Calculated properties

PySCF (B3LYP, small basis) gives HF/TFA (290 °C, 10000 Pa) (remark: the pressure is the additive's, beside 1,000 Pa of HF) a helper's share of the nitride's rate of 0.58, a helper's saddle energy on oxide of 0.11 eV, a log10 of the nitride's etch rate in nm/min of -1.38 and a log10 of the selectivity for nitride of 1.95.